Simulation summary

Ti5Rh4Ir (No. 123)
functional: DFT-r2SCAN
total DOS at the Fermi energy calculated with SOC: 0.86 per eV per atom
spin-orbit-corrected cohesive energy E_coh: 5.88 eV per atom

Ho2Ni2Pb (No. 65)
functional: DFT-r2SCAN
total DOS at the Fermi energy calculated with SOC: 0.56 per eV per atom